First-principles data

We ran RPBE on r2SCAN geometries on molybdenum in place of an copper atom in amorphous Cu50Zr50 (site-averaged) (remark: not checked against measurements; a learned potential made the glass; some hops differ from the host atom's; only 1 site gave a value; sites were chosen for an easy hop of the host's atom) and found that its energy gained on bringing a Cu vacancy from far away to a neighbouring site is 0.19 eV. When gold in place of an copper atom in amorphous Cu50Ta50 (site-averaged) is calculated with DFT (r2SCAN) (remark: not checked against measurements; a learned potential made the glass; only 2 sites gave a value; sites were chosen for an easy hop of the host's atom), the energy gained on bringing a Cu vacancy from far away to a neighbouring site is 0.13 eV and the migration barrier into a neighboring Cu vacancy is 0.62 eV.